First-principles data

crystal	system	theory	remark	soft-mode share of the ionic permittivity along a	soft-mode share of the ionic permittivity along b
Ruddlesden-Popper phase Ba3Hf2O7	stress-free, space group I4/mmm, the ideal Ruddlesden-Popper cell's axes a ≤ b	GGA-PBEsol	the same calculation in r2SCAN+rVV10 missed its lab check	0.51	0.51